{"formula": "Li11O8P", "sg": "No. 111", "xc": "r²SCAN", "formation energy [eV atom⁻¹]": -2.06}
{"formula": "AlIBr2", "sg": "No. 8", "case": "temperature: 300, carriers: holes, doping: 19", "xc": "r2SCAN's bands with HSE06's correction to the gap (with spin-orbit coupling)", "theoretical SOC-corrected band gap [eV]": 3.36}
{"formula": "Li2ZnSb", "sg": "F-43m", "xc": "r2SCAN+rVV10, for the best-conducting or the mean polarisation", "remark": "above a zero of ε1 at 1.03 eV that is too damped to count", "Epl of the lowest plasmon mode (best-conducting or average polarization) [eV]": 13.15}
{"formula": "Hg3Li", "sg": "No. 221", "xc": "PBEsol with the coupling to phonons", "γ [mJ/(mol K²)]": 5.69}